Q: What does HSE06 on r²SCAN geometries give for β-Ga2O3:Pb (C2/m) with [Pb] = 3.2×10²¹ cm⁻³ (8.33% of the Ga sites) (ordered array of neutral impurities, 6 nearest-neighbor O, pure host's r2SCAN lattice, local symmetry Cs, spin-orbit coupling neglected) (remark: not checked against measurements)?
A: The calculated mean energy of the minority-spin Pb s level in the gap (above the valence band edge) is 4.09 eV, the calculated bottom of the minority-spin Pb s level in the gap (above the valence band edge) is 3.76 eV, the calculated top of the minority-spin Pb s level in the gap (above the valence band edge) is 4.25 eV, the filling of the minority-spin Pb s level in the gap is 0.0 % and the share on Pb of the minority-spin Pb s level in the gap is 41 %.

Q: What does TASK on r²SCAN geometries give for GaN (P63mc) with Pb on 1.39% of the Ga sites (6.1×10²⁰ cm⁻³) (periodic array of neutral dopants, at the undoped r2SCAN lattice, no spin-orbit coupling) (remark: not checked against measurements)?
A: The calculated mean energy of the minority-spin Pb s level in the gap (above the valence band edge) is 2.91 eV, the calculated bottom of the minority-spin Pb s level in the gap (above the valence band edge) is 2.75 eV, the calculated top of the minority-spin Pb s level in the gap (above the valence band edge) is 2.97 eV, the filling of the minority-spin Pb s level in the gap is 0.0 % and the share on Pb of the minority-spin Pb s level in the gap is 31 %.